| formula | space group | case | theory | remark | computed band gap [eV] |
|---|---|---|---|---|---|
| Sr<sub>2</sub>TiSnO<sub>6</sub> | P4/mmm | - | DFT-PBE | doubtful | 2.62 |
| GaScO3 | R3c | on the lattice of GaAlO3 | DFT-PBE | - | 5.40 |
| LiSe2NbO7 | Cmcm | - | DFT-r2SCAN | - | 2.74 |
| TaMn | Cmmm | - | rSCAN | - | 0.00 |
| In2GaAlS6 | P-6m2 | at 2 GPa | DFT-r2SCAN | - | 0.97 |
| ordered LiTa<sub>0.5</sub>Nb<sub>0.5</sub>O<sub>3</sub> | R3 | - | HSE06@PBE | - | 6.02 |
| CdSn<sub>5</sub>O<sub>6</sub> | Cm | +0.75% [100] uniaxial strain | DFT (LDA) | - | 0.32 |
| TiWO<sub>5</sub> | I4mm | - | AM05 | - | 0.68 |